{"formula": "Au₂LuMgZn₂", "sg": "P-3m1, no. 164", "case": "on the lattice of MgLaAu2Zn2", "xc": "vdW-DF-C09", "density of states within about 0.2 eV of the Fermi energy [states/eV per atom]": 0.406}
{"formula": "AlCrNiTi", "sg": "F-43m, no. 216", "case": "+2.4% uniaxial strain along [001]", "xc": "AM05", "atomic volume [Å3/atom]": 13}
{"formula": "Co₅Gd₂IrPt₄", "sg": "Immm, no. 71", "xc": "PBEsol", "mixing energy relative to GdIr₃Pt₂ and GdCo₃Pt₂ in the P6/mmm structure [meV atom⁻¹]": 0.713, "Hill-averaged Poisson ratio": 0.325, "aggregate compressional wave velocity V_P [km s⁻¹]": 4.361, "polycrystalline shear wave velocity [km s⁻¹]": 2.220, "Debye temperature from elastic wave velocities [K]": 296.6}
{"formula": "Li3AgGe2O6", "sg": "P21", "xc": "r2SCAN+D3(BJ)", "effective mass of electrons [mₑ]": 0.45}